Calculated properties

Q: What does PBEsol ΔSCF on HSE06 geometries give for a Si atom (bonded to 2 O at 1.64 to 1.69 Å and 2 N at 1.69 to 1.77 Å; bonded to the added N; 1.7 Å into the amorphous Si4O5N2 from the interface) at an O vacancy with added NH (charge 0; 0.2 Å into the amorphous Si4O5N2 from the interface) in a stack of Si₄O₅N₂/Si(001) stack (remark: atoms' shifts narrowly missed their lab check; one small model of the interface; the frozen core made Si's shifts 12% too large in test molecules)?
A: The core-level Si 2p binding-energy shift (relative to the same atom without the defect) is -0.41 eV, the initial-state part of the Si 2p shift (relative to the same atom without the defect) is -0.30 eV and the final-state (screening) part of the Si 2p shift (relative to the same atom without the defect) is -0.11 eV.

Q: What does ωB97M-V//ωB97X-D3(BJ) give for the gas-phase protolysis Nb(CH3O)5 + N2H4 → Nb(NH2NH)(CH3O)4 + CH3OH (remark: this method missed its lab check on activation energies; the saddle lies below the separated products)?
A: The activation enthalpy at 298 K (from separated reactants, singlet path) is 10.1 kJ/mol.

Task: estimate the r2SCAN on HSE06 geometries result for the Hᵢ-Ta(Hf) associate in ferroelectric orthorhombic HfO₂ (charge -3, spin 1/2, about C1 symmetry, nucleus: O with 3 Hf at 2.03 to 2.13 Å, 3.26 Å from the atom with the most spin) (remark: the electron may be partly the host's own).
Answer: quadrupole coupling eQVzz/h of ¹⁷O 1.85 MHz and net spin on the atom (in its Voronoi cell) 0.021 electrons

Task: estimate the r2SCAN meta-GGA result for the 12 O atoms (those within 4 Å of the defect) at an O vacancy (charge 0; the missing O was bonded to 2 In and 2 Zn; nearest metals Zn at 1.6 Å, Zn at 1.7 Å, In at 2.0 Å, In at 2.3 Å and Ga at 3.3 Å) in amorphous 5:1:3 indium-gallium-zinc oxide (remark: not checked against measurements; a learned potential made the glass; the structure isn't a minimum in HSE06).
Answer: mean initial-state O 1s binding-energy shift (relative to the same atoms without the defect) 0.05 eV

Q: What does ωB97M-V/SMD//B3LYP-D4 with no outer waters give for [Fe(C₇H₅O₂)(H₂O)₅]²⁺ in aqueous solution (octahedral, sextet, ligand bound by 1 carboxyl O; ligand, in any protonation state: benzoate)?
A: The HOMO energy is -9.664 eV, the LUMO energy (may be a diffuse state) is -2.158 eV, the continuum solvation energy is -923.5 kJ/mol and the dipole moment (about the center of mass) is 24.90 D.

Task: estimate the r2SCAN meta-GGA result for Si_i point defect near the SiO₂-on-Si₃N₄ interface (6.6 Å into the amorphous Si3N4 from interface 2, bonded to 4 N at charge +4, bonded to 1 H + 2 N + 1 Si at charge -2) (remark: one site in one model; its rebonding leaves an atom further out short of a bond; the defect moves or rebonds away from this site; not converged with the cell's size; the same calculation in HSE06 missed its lab check).
Answer: effective correlation energy U (charge +2) 1.50 eV and effective correlation energy U (charge +1) -0.27 eV

Task: estimate the TASK on r2SCAN geometries result for sulfur-doped BAs (F-43m) with a dopant concentration of 5.7×10²⁰ atoms/cm³ (1.56% of the arsenic replaced) (periodic array of neutral dopants, at the undoped r2SCAN lattice, no spin-orbit coupling) (remark: not checked against measurements).
Answer: dopant scattering potential for electrons (rms matrix element times cell volume, between states 0.66 Å⁻¹ apart and 0.01 eV from the band edge) 34 eV Å³

Q: What does rev-vdW-DF2 give for the surface step Ni(CH₂CHCH₂)* + H* → Ni* + CH₃CHCH₂* on the Ni(111) surface (remark: this method puts whole depositions too far uphill)?
A: The reaction energy (each species adsorbed separately) is 0.36 eV.

Task: estimate the r2SCAN meta-GGA result for chlorine diffusion along the CSL heterointerface of Cu(111) and O-terminated low-quartz SiO₂(0001) (matched at 4:1 surface cells, rotated by 0°, SiO2 strained by 2.8% and 2.8%) (remark: this method missed its lab check; an idealized interface).
Answer: segregation energy from its most stable site in bulk Cu (negative if bound) -2.38 eV

Task: estimate the r2SCAN meta-GGA result for Ni(Ga) in GaSb (net spin 2 μB at charge -1 and 1 μB at charge -2) (remark: one charge would lose its carrier to a band; such values missed their lab check).
Answer: relaxation energy (charge -1, from the geometry of charge -2) 0.09 eV, Huang Rhys factor (charge -1, from the geometry of charge -2) 8.6, effective phonon energy (charge -1, along the -1/-2 configuration coordinate) 10 meV, relaxation energy (charge -2, from the geometry of charge -1) 0.09 eV, Huang Rhys factor (charge -2, from the geometry of charge -1) 8.7 and effective phonon energy (charge -2, along the -1/-2 configuration coordinate) 10 meV

Q: What does r2SCAN+rVV10 give for the etch step *OH + *OH → *O + H2O(g) (H2O forming from OH and a neighbouring OH; once the site has reacted with 2 HF) on bare (0001) surface of hexagonal La₂O₃ (1.20 nm² cell) (remark: other bonds change too; the initial surface may have a lower form)?
A: The zero-point correction to the reaction energy (to the separated products) is -0.05 eV.

Q: What does rev-vdW-DF2 give for the band of the scissor of CH2 bonded to C and Zn (one mode per cell) at the reacting site after the step ZnEt2 → ZnEt* + Et* on bare Ru(0001) (1.0 nm² cell) (remark: not checked against measurements; the product may have lower forms)?
A: The infrared intensity (per cell, field normal to the surface) is 0.2 km/mol.

Task: estimate the dielectric-dependent r2SCAN hybrid on r2SCAN geometries result for interstitial Be at the threading screw (c-type) dislocation in AlN [P6₃mc] (Burgers vector [0001], line along [0001], lowest core structure found, one defect per 10.0 Å of line) (remark: the same calculation in r2SCAN missed its lab check in Si; the core shifts or is rebuilt, so it depends on the defects' spacing).
Answer: binding energy to the dislocation (positive if they attract, Fermi level at mid-gap, charge 0 at the core and +2 in the bulk) 5.27 eV

Q: What does binary-encounter-Bethe (BEB) theory on G0W0 levels//ωB97X-D3(BJ) give for gaseous P(CF3)2 (name: bis(trifluoromethyl)phosphorus) (remark: this method missed its lab check)?
A: The peak total electron-impact ionization cross section is 12.7 Å².

Task: estimate the one-shot HSE06 on r2SCAN+rVV10 orbitals and geometries result for an unsupported 6-cation-layer ZrO₂ (001) slab cleaved from the monoclinic P21/c phase (2×1 cell, bare, doped with 1 Y for Zr and 1 interstitial H per 54 Å² cell, dopants in the outermost cation layer) (remark: the same calculation in r2SCAN+rVV10 missed its lab check).
Answer: segregation energy from the film's middle (negative if favorable) -1.514 eV per Y

Q: What does DD-PBE0 on HSE06 geometries give for Mo(C) in cubic diamond (C) (charge -1, spin 1/2, about D2d symmetry, nucleus: Mo with 12 C at 1.86 to 2.59 Å, part of the defect and with the most spin) (remark: transition-metal guests' couplings missed their lab check; the orbital term is left out, and may be large)?
A: The isotropic ⁹⁵Mo hyperfine coupling a is 45.3 MHz and the axial ⁹⁵Mo hyperfine coupling b (A∥ = a + 2b) is -23.4 MHz.